DFT results

With r2SCAN, we obtain for IrInSn3 in Pmma an Ir-5d N(EF) per eV per Ir atom of 0.53, an In-5s N(EF) per eV per In atom of 0.073, an In-5p N(EF) per eV per In atom of 0.26, a Sn-5s N(EF) per eV per Sn atom of 0.084 and a Sn-5p N(EF) per eV per Sn atom of 0.33. With r2SCAN, we obtain for Sc3Pd4Sn4 in Immm a Sc-3d N(EF) per eV per Sc atom of 1.00, a Pd-4d N(EF) per eV per Pd atom of 0.38, a Sn-5s N(EF) per eV per Sn atom of 0.028 and a Sn-5p N(EF) per eV per Sn atom of 0.56. Calculations on Mn8Co2C in Pmmm with r2SCAN yield a Mn-3d N(EF) per eV per Mn atom of 0.62, a Co-3d N(EF) per eV per Co atom of 0.32 and a C-2p N(EF) per eV per C atom of 0.28. Calculations on Ba2PtIn3 in Cm with r2SCAN yield a Ba-5d N(EF) per eV per Ba atom of 0.28, a Pt-5d N(EF) per eV per Pt atom of 0.17, an In-5s N(EF) per eV per In atom of 0.037 and an In-5p N(EF) per eV per In atom of 0.30. With r2SCAN, we obtain for RhPd2In4 in I4/mmm a Rh-4d N(EF) per eV per Rh atom of 0.99, a Pd-4d N(EF) per eV per Pd atom of 0.26, an In-5s N(EF) per eV per In atom of 0.076 and an In-5p N(EF) per eV per In atom of 0.39. With r2SCAN, we obtain for NiFe2Se4 in Cm a Ni-3d N(EF) per eV per Ni atom of 0.20, a Fe-3d N(EF) per eV per Fe atom of 0.86 and a Se-4p N(EF) per eV per Se atom of 0.27. Calculations on Hf3Pd2N in Cmmm with r2SCAN yield a Hf-5d N(EF) per eV per Hf atom of 0.86, a Pd-4d N(EF) per eV per Pd atom of 0.23 and a N-2p N(EF) per eV per N atom of 0.081. Calculations on VMoSe2S2 in P-6m2 with r2SCAN+rVV10 yield a V-3d N(EF) per eV per V atom of 0.69, a Mo-4d N(EF) per eV per Mo atom of 0.27, a Se-4p N(EF) per eV per Se atom of 0.048 and a S-3p N(EF) per eV per S atom of 0.066.